MgO, Zn on the Mg site (ZnMg); DD-RSH-CAM; emission width at 300 K (electron capture at charge +1): 0.77 eV
ceria (CeO2) (space group Fm-3m), interstitial Al; DD-RSH-CAM (remark: a lower state may be missing; this method missed its lab check on levels); emission width at 300 K (hole capture at charge +2): 0.67 eV
rutile SnO2 (space group P42/mnm), W on Sn's site; DFT-HSE06; emission width at 300 K (hole capture at charge +1): 0.65 eV
Si2CN4 (space group Aea2, no. 41), Ga on the Si site (GaSi); DD-RSH-CAM (remark: this method missed its lab check on levels); emission width at 300 K (electron capture at charge 0): 0.65 eV
ZrO2 (space group P4_2/nmc, no. 137), Mo on the Zr site (MoZr); DD-RSH-CAM; emission width at 300 K (electron capture at charge +2): 0.76 eV
YAG (Y3Al5O12), Mo on the Y site (MoY); DFT-HSE06; emission width at 300 K (hole capture at charge 0): 0.73 eV
2H-WS2 (space group P6_3/mmc, no. 194), Rh on the W site (RhW); DFT-HSE06; emission width at 300 K (electron capture at charge 0): 0.20 eV
cubic diamond (C), W at a substitutional site (WC); DFT-HSE06; emission width at 300 K (electron capture at charge +1): 0.32 eV
sinoite (Si2ON2), Ta on the Si site (TaSi); DFT-HSE06 (remark: this method missed its lab check on levels); emission width at 300 K (hole capture at charge 0): 0.74 eV
α-Ga2O3, La on the Ga site (LaGa); DFT-HSE06; emission width at 300 K (electron capture at charge +1): 0.79 eV
α-quartz SiO2 (space group P3221), Gd on Si's site; DD-RSH-CAM (remark: a charge may not be stable; this method missed its lab check on levels); emission width at 300 K (electron capture at charge 0): 0.92 eV
β-Si3N4, C on the N site (CN), Wyckoff 2c, CN = 3 (Si), d_avg = 1.73 Å; DFT-HSE06 (remark: not checked against measurements); emission width at 300 K (electron capture at charge 0): 0.71 eV
ordered In0.125Al0.875N (space group Cm, no. 8), Mo on the Al site (MoAl), chemically ordered alloy, 4b site, 4 N neighbors, mean bond length 1.90 Å; DFT-HSE06; emission width at 300 K (electron capture at charge +2): 0.62 eV
ferroelectric LiTaO3, Cl on the O site (ClO); DD-RSH-CAM (remark: this method missed its lab check on levels); emission width at 300 K (hole capture at charge 0): 0.75 eV
4H-SiC (space group P63mc), Au on C's site, on the 2b site with 4 Si neighbours at a mean 1.88 Å; DD-RSH-CAM; emission width at 300 K (hole capture at charge +1): 0.35 eV
α-Al2O3 (space group R-3c, no. 167), Mg on the Al site (MgAl); DD-RSH-CAM (remark: a lower state may be missing; this method missed its lab check on levels); emission width at 300 K (electron capture at charge 0): 0.90 eV
anatase TiO2 (space group I4_1/amd, no. 141), Ge on the Ti site (GeTi); DD-RSH-CAM; emission width at 300 K (electron capture at charge +1): 0.81 eV
wurtzite ZnO (space group No. 186), K replacing Zn; DD-RSH-CAM (remark: a lower state may be missing; this method missed its lab check on levels); emission width at 300 K (electron capture at charge 0): 0.61 eV
argutite (GeO2), P on the O site (PO); DFT-HSE06 (remark: not checked against measurements); emission width at 300 K (hole capture at charge -1): 0.67 eV
ScAl7N8 (space group Cm), C on Sc's site, an ordered alloy; DD-RSH-CAM (remark: a charge may not be stable; this method missed its lab check on levels); emission width at 300 K (hole capture at charge 0): 0.77 eV
AlAs, Ge on the As site (GeAs); DFT-HSE06 (remark: not checked against measurements); emission width at 300 K (electron capture at charge 0): 0.34 eV
2H-WSe2, Li on the W site (LiW); DFT-HSE06 (remark: a lower state may be missing); emission width at 300 K (hole capture at charge -2): 0.17 eV
ZnSe, Ag on the Zn site (AgZn); DFT-HSE06; emission width at 300 K (electron capture at charge 0): 0.23 eV
zeta-Nb2O5, Zn interstitial (Zn_{i}); DD-RSH-CAM (remark: a lower state may be missing; this method missed its lab check on levels); emission width at 300 K (hole capture at charge +1): 0.71 eV
h-BN (space group P6_3/mmc, no. 194), Y on the B site (YB); DD-RSH-CAM; emission width at 300 K (electron capture at charge +1): 0.73 eV
AlN, Ba on the Al site (BaAl); DD-RSH-CAM (remark: this method missed its lab check on levels); emission width at 300 K (electron capture at charge 0): 0.62 eV
ordered Ga0.25Al0.75P (space group P-43m, no. 215), Bi on the P site (BiP), chemically ordered alloy; DD-RSH-CAM; emission width at 300 K (electron capture at charge +1): 0.32 eV
hexagonal CdSe, W interstitial (W_{i}); DFT-HSE06 (remark: a lower state may be missing; this method missed its lab check on levels); emission width at 300 K (hole capture at charge +2): 0.44 eV
2H-MoSe2, Ru interstitial (Ru_{i}); DFT-HSE06 (remark: a lower state may be missing; a charge may not be stable; this method missed its lab check on levels); emission width at 300 K (electron capture at charge +1): 0.17 eV
GaN, Mo interstitial (Mo_{i}); DD-RSH-CAM (remark: a lower state may be missing; this method missed its lab check on levels); emission width at 300 K (hole capture at charge +2): 0.56 eV
ordered Ga0.125Al0.875N (space group Cm, no. 8), Ta interstitial (Ta_{i}), chemically ordered alloy; DFT-HSE06 (remark: a lower state may be missing; a charge may not be stable; this method missed its lab check on levels); emission width at 300 K (hole capture at charge +2): 0.56 eV
hafnon (HfSiO4), Sb on the Si site (SbSi); DD-RSH-CAM (remark: a charge may not be stable; this method missed its lab check on levels); emission width at 300 K (hole capture at charge 0): 0.88 eV